Computed values

CsSc17Hf8Se28S14 [C2/m]; r²SCAN+rVV10; area fraction of the dominant facet family in the Wulff shape: 76 %; Wulff shape flatness: 5.68; degree of elongation of the equilibrium particle shape: 1.21; formation energy E$_{f}$ of 5 nm NPs: -1.789 eV per atom
TiClF$_{3}$ [I4$_{1}$/a]; r2SCAN meta-GGA (remark: with most of the surface rearranged); area fraction of the dominant facet family in the Wulff shape: 89 %; Wulff shape flatness: 1; degree of elongation of the equilibrium particle shape: 1.15; Wulff crystal sphericity: 0.88; formation energy E$_{f}$ of 5 nm NPs: -3.159 eV per atom
BaFe$_{2}$Co [Cmcm]; r2SCAN meta-GGA (remark: 52% if the elements aren't told apart); area fraction of the dominant facet family in the Wulff shape: 37 %
Sc$_{3}$AsSe$_{2}$ [Immm]; r2SCAN meta-GGA (remark: 93% if the elements aren't told apart); area fraction of the dominant facet family in the Wulff shape: 59 %
CsCu$_{3}$Co$_{4}$Ge$_{2}$O$_{12}$ [Amm2]; r²SCAN+U; area fraction of the dominant facet family in the Wulff shape: 62 %; mean surface energy of the equilibrium morphology: 0.67 J/m^2
K1 N2 O3 Ti4 [R-3m, #166]; r²SCAN+rVV10; area fraction of the dominant facet family in the Wulff shape: 44 %; degree of elongation of the equilibrium particle shape: 1; Wulff crystal sphericity: 0.78; formation energy E$_{f}$ of 5 nm NPs: -2.342 eV per atom
Ni5InTe2 [I4/mmm]; r2SCAN meta-GGA; area fraction of the dominant facet family in the Wulff shape: 89 %; Wulff shape flatness: 15.02; degree of elongation of the equilibrium particle shape: 1
Ta$_{21}$Se$_{4}$S$_{3}$ [Pmm2]; r2SCAN meta-GGA; area fraction of the dominant facet family in the Wulff shape: 93 %
Cs2Hg3C22 [P-1]; r2SCAN meta-GGA (remark: with most of the surface rearranged); area fraction of the dominant facet family in the Wulff shape: 79 %
TlIn$_{2}$GaO$_{5}$ [P6$_{3}$/mmc]; r2SCAN meta-GGA; area fraction of the dominant facet family in the Wulff shape: 99 %; degree of elongation of the equilibrium particle shape: 1
RbHf$_{2}$Zr$_{2}$N$_{5}$ [R-3m]; r²SCAN+rVV10; area fraction of the dominant facet family in the Wulff shape: 53 %; degree of elongation of the equilibrium particle shape: 1; Wulff crystal sphericity: 0.71; formation energy E$_{f}$ of 5 nm NPs: -1.637 eV per atom
chalcopyrite CdSnAs$_{2}$ [I-42d]; r²SCAN+rVV10 (remark: 41% if the elements aren't told apart); area fraction of the dominant facet family in the Wulff shape: 28 %
Cs$_{5}$Th$_{10}$Ga$_{24}$ [Pmm2]; r²SCAN+rVV10; area fraction of the dominant facet family in the Wulff shape: 86 %; degree of elongation of the equilibrium particle shape: 1.02
ordered W$_{0.5}$Mo$_{0.5}$O$_{3}$ [P2$_{1}$/c], face: (0 3 2); r²SCAN+U (remark: with most of the surface rearranged); area fraction of the dominant facet family in the Wulff shape: 34 %; Wulff shape flatness: 1.35; degree of elongation of the equilibrium particle shape: 1.5
ordered Cs$_{0.5}$Rb$_{0.5}$BaHfTaO$_{6}$ [Amm2]; r2SCAN meta-GGA; area fraction of the dominant facet family in the Wulff shape: 81 %
Br2 C12 Pr1 [Immm, #71]; r²SCAN+rVV10 (remark: with most of the surface rearranged); area fraction of the dominant facet family in the Wulff shape: 87 %; Wulff shape flatness: 18.53; degree of elongation of the equilibrium particle shape: 1.26; Wulff crystal sphericity: 0.29
AgZnF4 [Pc]; r2SCAN meta-GGA; area fraction of the dominant facet family in the Wulff shape: 52 %
CsLa$_{8}$AlTi$_{3}$Ta$_{8}$O$_{40}$ [P-1]; r2SCAN meta-GGA; area fraction of the dominant facet family in the Wulff shape: 82 %; Wulff shape flatness: 8.61; degree of elongation of the equilibrium particle shape: 1.05; Wulff crystal sphericity: 0.47
InNb$_{6}$O$_{5}$(BO$_{3}$)$_{2}$ [P-3m1], face: (0 0 1); r2SCAN meta-GGA; area fraction of the dominant facet family in the Wulff shape: 92 %; Wulff shape flatness: 21.93; degree of elongation of the equilibrium particle shape: 1; Wulff crystal sphericity: 0.28; contribution of {0001} to the surface area of the equilibrium crystal shape (ECS): 92 %
KBa$_{2}$MgMn$_{4}$As$_{5}$ [P4mm]; r²SCAN+rVV10; area fraction of the dominant facet family in the Wulff shape: 68 %; degree of elongation of the equilibrium particle shape: 1
Ag12Te [P4/nmm]; r²SCAN+rVV10 (remark: with most of the surface rearranged); area fraction of the dominant facet family in the Wulff shape: 74 %; degree of elongation of the equilibrium particle shape: 1
FeAs$_{3}$ [C2/c]; r2SCAN meta-GGA; area fraction of the dominant facet family in the Wulff shape: 85 %; Wulff shape flatness: 9.41
BaNi$_{3}$Co$_{2}$O$_{10}$ [C2/m]; r²SCAN+U+rVV10; area fraction of the dominant facet family in the Wulff shape: 46 %; Wulff shape flatness: 2.14
La$_{8}$Pb$_{5}$Sb [I-4]; r²SCAN+rVV10 (remark: 38% if the elements aren't told apart); area fraction of the dominant facet family in the Wulff shape: 11 %
Ti$_{9}$SbS$_{16}$ [P-3m1]; r2SCAN meta-GGA; area fraction of the dominant facet family in the Wulff shape: 48 %; degree of elongation of the equilibrium particle shape: 1
CsNaUS$_{3}$ [Cmcm]; r²SCAN+rVV10; area fraction of the dominant facet family in the Wulff shape: 40 %; Wulff shape flatness: 2.03
Sc2Hf4GeSe12 [C2/m]; r2SCAN meta-GGA; area fraction of the dominant facet family in the Wulff shape: 79 %; Wulff shape flatness: 6.73; degree of elongation of the equilibrium particle shape: 1.18; formation energy E$_{f}$ of 5 nm NPs: -1.432 eV per atom
Fe2CoPb [Cmcm]; r2SCAN meta-GGA (remark: 63% if the elements aren't told apart); area fraction of the dominant facet family in the Wulff shape: 43 %
cubic ZrW$_{2}$O$_{8}$ [P2$_{1}$3]; r2SCAN meta-GGA (remark: with most of the surface rearranged); area fraction of the dominant facet family in the Wulff shape: 39 %; Wulff shape flatness: 1; degree of elongation of the equilibrium particle shape: 1; Wulff crystal sphericity: 0.95; formation energy E$_{f}$ of 5 nm NPs: -2.569 eV per atom
K$_{2}$NaSrCaY$_{3}$Mn$_{4}$O$_{16}$ [P1]; r2SCAN meta-GGA; area fraction of the dominant facet family in the Wulff shape: 66 %
Ti$_{19}$AsS$_{36}$ [P-3m1]; r2SCAN meta-GGA; area fraction of the dominant facet family in the Wulff shape: 70 %; Wulff shape flatness: 7.2; degree of elongation of the equilibrium particle shape: 1; formation energy E$_{f}$ of 5 nm NPs: -1.432 eV per atom
Ni$_{2}$Pt$_{3}$ [P-1]; r2SCAN meta-GGA (remark: 72% if the elements aren't told apart); area fraction of the dominant facet family in the Wulff shape: 20 %